| Formula | Space group | Functional | Mean atomic volume [Å3/atom] |
|---|---|---|---|
| C$_{22}$H$_{24}$N$_{4}$O$_{4}$Zn | P$\bar{1}$ | r2SCAN+rVV10 | 9.7 |
| barium cobalt copper nitride (Ba$_{2}$CoCuN) | P4/mmm | r²SCAN | 23.3 |